ScCu3Ag2 [R3m] by PET-MAD-S 1.6 (machine-learned potential) => ΔE_f -0.15 eV atom⁻¹